Computed values

Crystal  Symmetry  experimental value  Method  Result
geikielite (MgTiO3)  R-3  refractive index = 2.19 (geikielite (hexagonal), mean index)  HSE06, of the electrons alone, at long wavelengths  linear birefringence 0.233; index of refraction 2.025
Cs₂ZrO₃  Cmcm  -  r2SCAN  κ_L along a at 300 K (BTE, r2SCAN) 0.74 W m⁻¹ K⁻¹; b-axis lattice thermal conductivity at 300 K from the Boltzmann transport equation with r2SCAN 0.99 W m⁻¹ K⁻¹; lattice thermal conductivity κ_L in the c direction at 300 K from the phonon BTE with the r2SCAN functional 3.34 W m⁻¹ K⁻¹; phonon mean free path at 50% cumulative lattice thermal conductivity at 300 K (BTE, r2SCAN) 3.7 nm; isotropic average of the lattice thermal conductivity tensor at 300 K without isotopic disorder (phonon Boltzmann equation, r2SCAN meta-GGA) 1.71 W m⁻¹ K⁻¹; relative weight of four-phonon processes in the scattering of heat-conducting phonons at 300 K (r2SCAN Boltzmann transport) 23.9 %